| Compound | Space group | Case | Method | Remark | Result |
|---|---|---|---|---|---|
| CdZnCa₄As₄ | Cm, monoclinic | - | SevenNet-0 (machine-learned potential) | - | bulk elastic modulus 42 GPa |
| V₂MnS₄ | P1̄, triclinic | at the lattice parameters of MnCr₂S₄ | DFT-PBEsol | - | N(E) within ~0.4 eV of E_F 0.656 states/eV per atom; largest local magnetic moment (spin contribution) 3.465 μB |
| TiZnCu₂S₂Se₂ | Fmm2, orthorhombic | - | DFT-r2SCAN | without LO-TO splitting | highest-frequency Γ mode without LO–TO splitting 398 cm⁻¹ |
| Sn₃Si₂Ge | Imm2, orthorhombic | -1% equibiaxial strain in (001) | DFT (LDA) | - | energy difference ΔE with respect to the unstrained lattice 1.938 meV atom⁻¹; average in-plane stress (σ_xx + σ_yy)/2 (tensile > 0) -1.187 GPa |
| BaScPt2Zn | I-4m2 | - | DFT-PBEsol | - | bulk resistivity at room temperature 29.5 μΩ cm |
| AlGaB₂N₄ | Amm2, orthorhombic | - | DFT-PBEsol | - | total (electronic + ionic) dielectric constant 10.5 |
| Ca₃SrTe₂S₂ | Cmmm, orthorhombic | -1.5% equibiaxial strain in (001) | DFT-PBEsol | without LO-TO splitting | highest-frequency Γ mode without LO–TO splitting 272 cm⁻¹ |
| Al₄N₂PAs | I4̄2m, tetragonal | - | SG4 | - | N(E) within ~0.4 eV of E_F 0.190 states/eV per atom |
| CuBa₄NaC₂O₁₀ | I4̄2m, tetragonal | at a pressure of 6 GPa | DFT-r2SCAN | - | wavenumber of the lowest-lying optical phonon at the Brillouin zone centre (negative if imaginary) 36.65 cm⁻¹; mean electronic dielectric constant ε_∞ 3.594; zero-frequency electronic refractive index (directional average) 1.896; birefringence (n_e − n_o) -0.060 |
| Sc2Zr3Zn2 | R3m | - | DFT-r2SCAN | - | theoretical density 5.664 g/cm3; mean distance to the closest neighbouring atom 2.826 Å; length of lattice vector a 4.823 Å; c lattice constant 21.59 Å; mean first-shell distance at the Sc site 3.158 Å |
| NiCoSc₄Mg₄ | Cmmm, orthorhombic | - | SOGGA11 | - | net magnetic moment μ 0.03 μ_B/atom |
| Zn₂Hg₃Te₅ | R3m, rhombohedral | - | PET-MAD-S 1.6 (machine-learned potential) | - | cell volume per atom 32.7 Å³ per atom |
| ZrLiSe₂ | P3̄m1, trigonal | uniaxial [0001] strain of -1.5% | DFT-r2SCAN | - | length of lattice vector a 3.753 Å; c lattice constant 6.567 Å; theoretical density 5.310 g/cm3; mean distance to the closest neighbouring atom 2.713 Å; distance from lithium to the closest atom in its first coordination shell 2.708 Å; distance from Li to its farthest first-shell neighbor 2.708 Å |
| BiSn₂SbSe₅ | R3m, rhombohedral | - | rVV10 | - | E_f -0.36 eV per atom |
| Be₃Cd₃S₂Se₄ | P3m1, trigonal | - | vdW-DF3-opt1 | - | average electron effective mass 0.18 m_0 |
| CdZnHgMgTe₄ | Cm, monoclinic | - | GAM | without LO-TO splitting | highest-frequency Γ mode without LO–TO splitting 228 cm⁻¹ |